L10 PdHg, (101) surface / r²SCAN / surface energy σ: 0.8 J/m²
scheelite-type YAsO₄ [I4₁/a, No. 88] / HSE / computed minimum direct band gap: 6.11 eV
Mg₇Ta₆O₁₅ [Pm-3n, No. 223] / r²SCAN / formation energy per atom: -2.6 eV per atom
K₃Ca₁₂Bi₄Se₃Br₉ [R32, No. 155] / r²SCAN / atomic volume: 32 Å^3/atom
Ga₂Ge₂O₇ [P2₁/c, No. 14], Hᵢ defect / the study of a defect (r²SCAN, against HSE06's band edges, with one trapped carrier's self-interaction removed) / defect formation energy at mid-gap under the most favorable growth conditions: -0.60 eV
Y₄Ni₁₁In₂₀ [C2/m, No. 12] / r²SCAN / mean E_vac for a set of vacancies: 0.98 eV
ZnAl2SiN4 [Pmn21] / r²SCAN / elastic shear modulus: 130 GPa / E: 323 GPa
KNaLa₂Ag(BO₃)₃ [Ima2, No. 46] / r²SCANh / magnetization M: 0.0 μB/atom
ZnGaPS [Pca2₁, No. 29] / HSEsol / formation energy per atom: -0.7 eV per atom
PdSi23O48 [C2] / r²SCAN / atomic volume: 13 Å^3/atom
BaNiO₂ [Cmcm, No. 63] / r²SCAN / formation energy per atom: -2.1 eV per atom
Li₂Zr₉C₆O₆ [C2/m, No. 12] / r²SCAN / atomic volume: 13 Å^3/atom
Cd4ZnBe3S8 [Pc] / r²SCAN+rVV10 / computed band gap: 2.8 eV
Co₅Ge [P-62m, No. 189], (10-10) surface / r²SCAN / surface energy σ: 2.0 J/m²
VW₄Ge₂Si [I4/mcm, No. 140], (411) surface / GGA-PBEsol / work function φ: 4.5 eV
AlTi6O3 [I4mm] / r²SCAN / computed band gap: 0.0 eV
B8 BaO / GGA-PBEsol / elastic shear modulus: 30 GPa / E: 79 GPa; vs observed: BaO (cubic, Fm-3m): shear modulus = 36 GPa (single crystal, 298 K, Hill average from single-crystal moduli)
SrMn₃InAl₇Te₁₆ [P1, No. 1] / HSE (remark: the magnetic order is undecided) / magnetization M: 0.2 μB/atom
Mg₄TiMo₃O₁₂ [Cm, No. 8] / r²SCAN / formation energy per atom: -2.7 eV per atom
chalcopyrite MgSnAs2 [I-42d], (110) surface / RPBE (remark: relaxed again to a volume 11% larger than its try's) / adsorption energy of atomic oxygen at the GGA-RPBE level: 0.17 eV / RPBE Ead(CO): -0.26 eV / ΔE_O* − ΔE_CO* from RPBE: 0.43 eV
Mg₂ZrIn₄ [I4/mmm, No. 139] / r²SCAN+rVV10 / elastic shear modulus: 40 GPa / E: 98 GPa
InCrNbO₇ [R-3, No. 148] / r²SCAN+rVV10 / crystal density: 4.63 g/cm³ / decomposition energy ΔEd (compound minus competing phases): 87 meV/atom / E_coh: 5.44 eV per atom
pyrochlore Lu₂Ti₂O₇, compare: structure / GGA-PBEsol / electronic band gap from the PBE functional revised for solids (PBEsol): 2.58 eV
SrCoGe₃ [I4mm, No. 107] / r²SCAN / magnetization M: 0.0 μB/atom
Ni₄O₇ [P3m1, No. 156] / r²SCAN / magnetization M: 0.0 μB/atom
Pt₂Ge₅ [C2/c, No. 15] / r²SCAN / magnetization M: 0.0 μB/atom
MnCoPtSn [Pmmn, No. 59] / r²SCAN / incompressibility: 163 GPa
Ge2SeS3 [P2/c], (010) surface / r²SCAN+rVV10 / semilocal ionisation potential IP = E_vac − EV: 5.61 eV / electron affinity Eea calculated with a semilocal XC functional: 4.64 eV
B₂O₂S [P6₃/mcm, No. 193] / HSE / computed band gap: 5.4 eV
ZnAlAsS [R3m], (11-20) surface / r²SCAN / E_vac − E_VBM: 5.7 eV
Ir7As5Te3Se8 [R3] / r²SCAN+rVV10 / crystal density: 10.21 g/cm³ / decomposition energy ΔEd (compound minus competing phases): 19 meV/atom / E_coh: 4.74 eV per atom
ZrZn₃ [Pm-3m, No. 221], (221) surface / r²SCAN / work function φ: 3.9 eV